Simulation summary

Compound, Symmetry, System, Method, Remark, Result
ScPd2Ni, P4/mmm, "neutral point defect V_Sc, 32-site supercell", HISS, "doubtful: the cells may be in different spin or electronic states, so their differences needn't come from the stated change", density of states within about 0.4 eV of the Fermi level 0.176 states/eV per atom; spin polarisation near the Fermi level -16.94 %; net spin moment of the cell 7.573 μB; largest spin moment on one atom 0.983 μB
CsCl-type RuSi, Pm-3m, "Ca substituting for Ru, 1 in 16", r²SCAN, -, lattice constant a 2.947 Å; mean distance from the doped site to its 8 nearest neighbours 2.690 Å; change in volume per atom 3.411 %
Ga6P2As3Sb, Cm, "(010) surface, 17.9 Å film", LDA, -, ionization energy 4.86 eV
Sr3TaAl2O9, P-3m1, -, GGA-PBEsol, -, density of states within about 0.4 eV of the Fermi level 0.349 states/eV per atom